Calculated properties

Task: estimate the r²SCAN on HSE06 geometries result for Ge_N in β-trisilicon tetranitride (space group P6_3/m) (charge 0, spin 1/2, on the N site with 3 Si at a mean 1.73 Å, about C3h symmetry, nucleus: N with 3 Si at 1.73 Å, 5.77 Å from the atom with the most spin, mean of 2 alike) (remark: this charge is never the stable one).
Answer: e²Qq/h (¹⁴N) -2.29 MHz and spin density integrated over the atom's Voronoi cell 0.005 electrons